Within PBEsol, CdPtGe (space group Pnma) is found to have a ΔH$_f$ of -0.34 eV atom⁻¹.

Within HSE06, CoCu$_3$ (space group P$\bar{6}$m2) (remark: doubtful: it includes the strain energy of another functional's geometry) is found to have a ΔH$_f$ of 0.05 eV atom⁻¹.

Within MACE-MPA-0 (machine-learned potential), RhCo$_3$Ir$_5$ (space group Imm2) is found to have a ΔH$_f$ of 0.04 eV atom⁻¹.

Within PBEsol, Li$_2$MgZrSeS$_3$ (space group Pm) is found to have a ΔH$_f$ of -1.46 eV atom⁻¹.

An ultrathin sheet of ordered Hf$_{0.5}$Zr$_{0.5}$S$_{0.5}$Se$_{1.5}$ (space group Cm) (1 ML) was studied in PET-MAD-S 1.6+D3(BJ) (machine-learned potential), where its ΔH$_f$ equals -1.56 eV atom⁻¹.

Within PBEsol, HfZrN (space group P3m1) is found to have a ΔH$_f$ of -1.33 eV atom⁻¹.

Within r2SCAN, TiRu$_2$Pt$_2$Al$_3$ (space group P4mm) is found to have a ΔH$_f$ of -0.95 eV atom⁻¹.

Within TM, La$_2$SbSe (space group R$\bar{3}$m) (remark: doubtful: it includes the strain energy of another functional's geometry) is found to have a ΔH$_f$ of -1.69 eV atom⁻¹.

HfNb2N (space group P4/nmm) was studied in r²SCAN+SOC (remark: doubtful: it includes the strain energy of another functional's geometry), where its ΔH$_f$ equals -0.90 eV atom⁻¹.

Within r²SCAN+D3(BJ)-ATM, Sc3AgAu2Al3 (space group P31c) is found to have a ΔH$_f$ of -0.69 eV atom⁻¹.

In3GaSe4 (space group Pm-3m) was studied in rSCAN (remark: doubtful: it includes the strain energy of another functional's geometry), where its ΔH$_f$ equals -0.50 eV atom⁻¹.

Within N12, ordered Sb$_2$Se$_{0.25}$S$_{1.25}$Te$_{1.5}$ (space group Cm) (remark: doubtful: it includes the strain energy of another functional's geometry) is found to have a ΔH$_f$ of -0.09 eV atom⁻¹.

Nb2WSiGe5 (space group C2) was studied in AM05 (remark: doubtful: it includes the strain energy of another functional's geometry), where its ΔH$_f$ equals -0.34 eV atom⁻¹.

MgTiNi (space group P4/nmm) was studied in TM (remark: doubtful: it includes the strain energy of another functional's geometry), where its ΔH$_f$ equals -0.21 eV atom⁻¹.

ordered Cd$_{0.2}$Hg$_{0.2}$Zn$_{0.6}$Se (space group Imm2) was studied in SevenNet-l3i5 (machine-learned potential), where its ΔH$_f$ equals -0.58 eV atom⁻¹.

Co$_3$Pd (space group I4/mmm) was studied in PBEsol, where its ΔH$_f$ equals 0.08 eV atom⁻¹.

Within PBEsol, Cs4K3RbHg4Te4 (space group P222) is found to have a ΔH$_f$ of -0.73 eV atom⁻¹.

Ge$_2$SnCl$_7$F (space group Cm) was studied in rev-vdW-DF2, where its ΔH$_f$ equals -1.13 eV atom⁻¹.

Within r2SCAN, BaAu$_3$Si (space group I4mm) is found to have a ΔH$_f$ of -0.59 eV atom⁻¹.

An ultrathin sheet of TiSTe (space group R$\bar{3}$m) (1 ML) was studied in HSE06+D3(BJ) (remark: doubtful: it includes the strain energy of another functional's geometry), where its ΔH$_f$ equals -1.04 eV atom⁻¹.

Mg$_3$Au$_2$Ag$_2$ (space group R$\bar{3}$m) was studied in LDA (remark: doubtful: it includes the strain energy of another functional's geometry), where its ΔH$_f$ equals -0.41 eV atom⁻¹.

Within r²SCAN+SOC, ZrWMoN2 (space group Cc) (remark: doubtful: it includes the strain energy of another functional's geometry) is found to have a ΔH$_f$ of -0.72 eV atom⁻¹.

Within PBEsol, CaTl2Br4 (space group C2/m) is found to have a ΔH$_f$ of -1.45 eV atom⁻¹.

Ag$_4$Cu$_3$ (space group C2/m) was studied in PBEsol, where its ΔH$_f$ equals 0.07 eV atom⁻¹.